Compound & Space group & Case & experimental value & Method & Result \\
\hline
SrSiS$_{3}$ & #19 & - & - & HSE06 & calculated energy band gap 4.2 eV \\
LiAsSe$_{2}$ & #148 & - & - & r2SCAN & ρ 4.11 g/cm^3; energy relative to competing phases 13 meV per atom; cohesive energy (E$_{coh}$) 3.00 eV per atom \\
CsPd$_{3}$Bi$_{5}$ & #191 & - & - & r2SCAN & atomic volume 31 Å^3/atom \\
Mn$_{3}$Rh & #51 & - & - & r2SCAN & atomic volume 14 Å^3/atom \\
Co$_{4}$Be$_{3}$P & #123 & - & - & PBEsol, harmonic & PBEsol frequency of the lowest zone-center optical mode (imaginary given as negative) 199 1/cm; highest zone-centre vibrational frequency in PBEsol neglecting LO–TO splitting 545 1/cm; min ω$_{ph}$(q) over cell-doubling q (PBEsol, < 0 if imaginary) 136 1/cm; GGA-PBEsol frequency of the leading phonon instability (negative, 0 if absent) 0 1/cm; upper edge of the PBEsol phonon spectrum 552 1/cm; PBEsol mean phonon frequency ⟨ω⟩ 351 1/cm \\
Cu$_{2}$MgSnS$_{4}$ & #121 & - & band gap = 1.6 eV & HSE06 & calculated energy band gap 1.6 eV \\
Ca$_{2}$YTe$_{3}$ & #193 & - & - & PBE & atomic volume 32 Å^3/atom \\
AgRe2O6 & P4/mmm & - & - & r2SCAN & ρ 8.67 g/cm^3; energy relative to competing phases 113 meV per atom; cohesive energy (E$_{coh}$) 5.34 eV per atom; D(E$_{F}$) 0.22 per eV per atom \\
Ir$_{3}$TeBr$_{7}$ & #8 & - & - & HSE06 & calculated minimum direct band gap 2.23 eV \\
half-Heusler MnPtBi & - & - & - & PBE & ρ 11.57 g/cm^3; energy relative to competing phases 181 meV per atom; cohesive energy (E$_{coh}$) 4.12 eV per atom; D(E$_{F}$) 0.33 per eV per atom \\
Tm$_{2}$Ir$_{3}$Al & #166 & - & - & r2SCAN & atomic volume 17 Å^3/atom \\
CaLaIO$_{6}$ & #163 & treated as non-magnetic & - & PBE & ρ 4.90 g/cm^3; cohesive energy (E$_{coh}$) 4.79 eV per atom \\